DFT results

| crystal | symmetry | functional | remark | formation enthalpy [eV/atom] |
|---|---|---|---|---|
| ordered WSe0.5Te1.5 | Pmc2_1 | PET-MAD-S 1.6 (machine-learned potential) | doubtful: it includes the strain energy of another functional's geometry | -0.20 |
| Ta4Nb3WIr2 | Amm2 | hybrid DFT (HSE06) | - | -0.36 |